First-principles data

formula & symmetry & theory & mean electronic permittivity \\
\hline
tricalcium divanadate & C2/m, no. 12 & DFT-r2SCAN & 3.69 \\
Ba5Nb2O10 & Cmc21 & DFT-r2SCAN & 4.06 \\